{"formula": "Mn3Ir", "sg": "P63/mmc", "case": "(0001) slab, 7.9 Å slab", "xc": "DFT-LDA", "remark": "doubtful", "average nearest-neighbour interatomic distance [Å]": 2.331, "distance between the top and bottom atomic planes of the slab [Å]": 5.931, "minimum interatomic distance [Å]": 2.287}
{"formula": "TiCrCN", "sg": "R3m", "case": "(11-20) slab, 7.4 Å slab", "xc": "DFT (PBEsol)", "remark": "not the ground state", "average nearest-neighbour interatomic distance [Å]": 1.895, "distance between the top and bottom atomic planes of the slab [Å]": 5.965, "minimum interatomic distance [Å]": 1.765}